Computed values

crystal; case; theory; remark; result
isolated neutral Mg–Br atom pair; spin treatment: unrestricted, state: lowest found; scalar-relativistic r2SCAN; the basis may hold a barely bound electron too tightly; spin-squared expectation value ⟨S²⟩ at 0.6 Å 0.75
an isolated pair of neutral Be and Ru atoms; lowest electronic state found, spin-unrestricted; scalar-relativistic r2SCAN; -; "spin-squared expectation value ⟨S²⟩ at 0.4 Å 0.00; spin-squared expectation value ⟨S²⟩ at 0.45 Å 0.00; spin-squared expectation value ⟨S²⟩ at 0.5 Å 0.00; spin-squared expectation value ⟨S²⟩ at 0.6 Å 0.00; spin-squared expectation value ⟨S²⟩ at 0.7 Å 0.00; spin-squared expectation value ⟨S²⟩ at 0.8 Å 0.00"
isolated neutral Ru–La atom pair; spin treatment: unrestricted, state: lowest found; scalar-relativistic r2SCAN; -; "spin-squared expectation value ⟨S²⟩ at 0.35 Å 0.75; spin-squared expectation value ⟨S²⟩ at 0.4 Å 0.75; spin-squared expectation value ⟨S²⟩ at 0.45 Å 0.75; spin-squared expectation value ⟨S²⟩ at 0.5 Å 0.75; spin-squared expectation value ⟨S²⟩ at 0.6 Å 8.81; spin-squared expectation value ⟨S²⟩ at 0.7 Å 1.76"
isolated neutral Ne–Tc atom pair; spin treatment: unrestricted, state: lowest found; scalar-relativistic r2SCAN; -; "spin-squared expectation value ⟨S²⟩ at 1.8 Å 8.77; spin-squared expectation value ⟨S²⟩ at 2 Å 8.77; spin-squared expectation value ⟨S²⟩ at 2.2 Å 8.77; spin-squared expectation value ⟨S²⟩ at 2.4 Å 8.77; spin-squared expectation value ⟨S²⟩ at 2.6 Å 8.76; spin-squared expectation value ⟨S²⟩ at 2.8 Å 8.76"
an isolated pair of neutral O and Nb atoms; lowest electronic state found, spin-unrestricted; scalar-relativistic r2SCAN; -; "spin-squared expectation value ⟨S²⟩ at 0.15 Å 0.75; spin-squared expectation value ⟨S²⟩ at 0.2 Å 0.75; spin-squared expectation value ⟨S²⟩ at 0.25 Å 0.75; spin-squared expectation value ⟨S²⟩ at 0.3 Å 0.75; spin-squared expectation value ⟨S²⟩ at 0.35 Å 0.75; spin-squared expectation value ⟨S²⟩ at 0.4 Å 0.75"
isolated neutral In–Ba atom pair; spin treatment: unrestricted, state: lowest found; scalar-relativistic r2SCAN; -; "spin-squared expectation value ⟨S²⟩ at 0.35 Å 3.75; spin-squared expectation value ⟨S²⟩ at 0.4 Å 0.77; spin-squared expectation value ⟨S²⟩ at 0.45 Å 0.75; spin-squared expectation value ⟨S²⟩ at 0.5 Å 0.76; spin-squared expectation value ⟨S²⟩ at 0.6 Å 1.81; spin-squared expectation value ⟨S²⟩ at 0.7 Å 0.76"
an isolated pair of neutral He and Rb atoms; lowest electronic state found, spin-unrestricted; scalar-relativistic r2SCAN; -; "spin-squared expectation value ⟨S²⟩ at 0.3 Å 0.76; spin-squared expectation value ⟨S²⟩ at 0.35 Å 0.76; spin-squared expectation value ⟨S²⟩ at 0.4 Å 0.76; spin-squared expectation value ⟨S²⟩ at 0.45 Å 0.76; spin-squared expectation value ⟨S²⟩ at 0.5 Å 0.76; spin-squared expectation value ⟨S²⟩ at 0.6 Å 0.76"
isolated neutral Ni–As atom pair; spin treatment: unrestricted, state: lowest found; scalar-relativistic r2SCAN; -; "spin-squared expectation value ⟨S²⟩ at 0.6 Å 0.76; spin-squared expectation value ⟨S²⟩ at 0.7 Å 0.76; spin-squared expectation value ⟨S²⟩ at 0.8 Å 0.76; spin-squared expectation value ⟨S²⟩ at 0.9 Å 0.88; spin-squared expectation value ⟨S²⟩ at 1 Å 3.75; spin-squared expectation value ⟨S²⟩ at 1.1 Å 3.76"
isolated neutral I–Os atom pair; spin treatment: unrestricted, state: lowest found; scalar-relativistic r2SCAN; -; "spin-squared expectation value ⟨S²⟩ at 1.5 Å 0.76; spin-squared expectation value ⟨S²⟩ at 1.6 Å 3.77; spin-squared expectation value ⟨S²⟩ at 1.8 Å 3.78; spin-squared expectation value ⟨S²⟩ at 2 Å 3.78; spin-squared expectation value ⟨S²⟩ at 2.2 Å 3.79; spin-squared expectation value ⟨S²⟩ at 2.4 Å 3.80"
isolated neutral Cs–Lu atom pair; spin treatment: unrestricted, state: lowest found; scalar-relativistic r2SCAN; -; "spin-squared expectation value ⟨S²⟩ at 2.6 Å 2.06; spin-squared expectation value ⟨S²⟩ at 2.8 Å 2.08; spin-squared expectation value ⟨S²⟩ at 3 Å 2.10; spin-squared expectation value ⟨S²⟩ at 3.25 Å 2.12"
isolated neutral I–Ta atom pair; spin treatment: unrestricted, state: lowest found; scalar-relativistic r2SCAN; -; "spin-squared expectation value ⟨S²⟩ at 0.4 Å 2.01; spin-squared expectation value ⟨S²⟩ at 0.45 Å 1.00; spin-squared expectation value ⟨S²⟩ at 0.5 Å 2.00; spin-squared expectation value ⟨S²⟩ at 0.6 Å 0.00; spin-squared expectation value ⟨S²⟩ at 0.7 Å 0.00; spin-squared expectation value ⟨S²⟩ at 0.8 Å 0.00"
isolated neutral Xe–Cs atom pair; spin treatment: unrestricted, state: lowest found; scalar-relativistic r2SCAN; -; "spin-squared expectation value ⟨S²⟩ at 1.4 Å 3.76; spin-squared expectation value ⟨S²⟩ at 1.5 Å 3.76; spin-squared expectation value ⟨S²⟩ at 1.6 Å 3.76; spin-squared expectation value ⟨S²⟩ at 1.8 Å 0.75; spin-squared expectation value ⟨S²⟩ at 2 Å 0.75; spin-squared expectation value ⟨S²⟩ at 2.2 Å 0.75"
isolated neutral Be–W atom pair; spin treatment: unrestricted, state: lowest found; scalar-relativistic r2SCAN; -; "spin-squared expectation value ⟨S²⟩ at 0.45 Å 2.01; spin-squared expectation value ⟨S²⟩ at 0.5 Å 2.01; spin-squared expectation value ⟨S²⟩ at 0.6 Å 2.02; spin-squared expectation value ⟨S²⟩ at 0.7 Å 2.03; spin-squared expectation value ⟨S²⟩ at 0.8 Å 2.04; spin-squared expectation value ⟨S²⟩ at 0.9 Å 2.06"
isolated neutral Ne–Tl atom pair; spin treatment: unrestricted, state: lowest found; scalar-relativistic r2SCAN; -; "spin-squared expectation value ⟨S²⟩ at 2 Å 0.75; spin-squared expectation value ⟨S²⟩ at 2.2 Å 0.75; spin-squared expectation value ⟨S²⟩ at 2.4 Å 0.75; spin-squared expectation value ⟨S²⟩ at 2.6 Å 0.75; spin-squared expectation value ⟨S²⟩ at 2.8 Å 0.75; spin-squared expectation value ⟨S²⟩ at 3 Å 0.75"
isolated neutral Ar–Au atom pair; spin treatment: unrestricted, state: lowest found; scalar-relativistic r2SCAN; -; "spin-squared expectation value ⟨S²⟩ at 2.2 Å 0.75; spin-squared expectation value ⟨S²⟩ at 2.4 Å 0.75; spin-squared expectation value ⟨S²⟩ at 2.6 Å 0.75; spin-squared expectation value ⟨S²⟩ at 2.8 Å 0.75; spin-squared expectation value ⟨S²⟩ at 3 Å 0.75"
an isolated pair of neutral Cd and Tl atoms; lowest electronic state found, spin-unrestricted; scalar-relativistic r2SCAN; -; "spin-squared expectation value ⟨S²⟩ at 2.6 Å 0.76; spin-squared expectation value ⟨S²⟩ at 2.8 Å 0.76"